First-principles data

LaSc₂Ge₃ (C2/m, monoclinic) by r2SCAN -> volume 21.7 Å³ per atom
NbCuSiSb (Pmmn, orthorhombic) by r2SCAN+rVV10 -> density 7.42 g/cm³, energy above competing phases 195 meV/atom, cohesive energy 4.84 eV/atom, states at Fermi level 0.25 per eV per atom
Be₈Ni₈Cr₁₄UO₄₀ (P2/m, monoclinic) by r2SCAN -> shear modulus 83 GPa, Young's modulus 219 GPa
HfW₄C₅ (R3̄m, rhombohedral) by a learned potential, Reuss's bound at 300 K, on a structure that the potential relaxed and DFT didn't -> Reuss bulk modulus at 300 K by a learned potential 357.1 GPa